With r2SCAN on HSE06 geometries, we obtain for the v_Si–P_Si pair in zinc-blende silicon carbide (3C polytype, charge -1, spin 1, about Cs symmetry, nucleus: P with 4 C at 1.70 to 1.85 Å, part of the defect, 3.71 Å from the atom with the most spin) a Voronoi spin population of the atom of -0.002 electrons.